crystal; case; method; remark; quadrupole coupling C_Q of ¹⁷O [MHz]
low-density amorphous structure of InGaZnO4 at 5.24 grams per cubic centimetre; "O atom (bonded to 1 In, 1 Ga and 1 Zn; 3.32 Å from the defect) at an O vacancy (charge 0; the missing O was bonded to 3 In and 1 Zn; nearest metals In at 1.5 Å, In at 2.0 Å, Zn at 2.8 Å, In at 2.8 Å and In at 3.3 Å)"; HSE06 on r2SCAN geometries; "such values missed their lab check; a learned potential made the glass"; 5.58